AlFe6Hf5 (space group Immm, #71) by DFT-r2SCAN -> C_abs/V of a small sphere in water (400–700 nm) 8.9 μm²/μm³, C_abs/V of a small sphere in water (700–1350 nm) 3.2 μm²/μm³
CaRb2P2O6 (space group R-3m, #166) by DFT-r2SCAN -> electron DOS effective mass 0.56 m_0, effective density of states in the conduction band at 300 K 1e+19 cm^-3, splitting between the lowest and second-lowest conduction bands 0.70 eV, effective mass (holes) 1.4 m_0, effective hole mass for density of states calculations 1.6 m_0, effective valence band density of states (300 K) 5.1e+19 cm^-3
AlPt2MgSr2 (space group Ibam, #72) by DFT-r2SCAN (remark: metallic, and in good metals electrons carry most of the heat) -> B/G ratio 2.57, longitudinal wave velocity 3.33 km/s, shear-wave speed c_s 1.68 km/s, average elastic wave velocity v_m 1.89 km/s, Debye temp. 195 K, κ_ph,min 0.45 W/m·K
IrRuFeTi (space group F-43m, #216) by DFT-r2SCAN -> ε′(633 nm) 11, imaginary part of the dielectric function at 633 nm 30
C15H13ClN2O2S (space group P-1, #2) by r²SCAN+rVV10 -> hole eff. mass (a direction) 1.9 m_0, m_h* (5° from c) 14 m_0
ReTb3B7 (space group Cmcm, #63) by DFT-r2SCAN -> plasma frequency 1.80 eV, root-mean-square Fermi velocity 2.09 ×10⁵ m/s, λ × ρ_0 36.2 ×10⁻¹⁶ Ω m², minimum plasma frequency 1.54 eV, maximum plasma energy ħω_p 2.13 eV, product of bulk resistivity and mean free path (ρ_0λ) along the optimal axis 27.5 ×10⁻¹⁶ Ω m²
CsCeHgBr6 (space group P312) by r²SCAN+rVV10 -> splitting between the top valence band and the next same-spin band 1.85 eV, separation of the valence-band edges of the two spin channels 1.85 eV
C24H32N2O4 (space group P-1, #2) by r²SCAN+rVV10 -> electron effective mass 3.90 m_0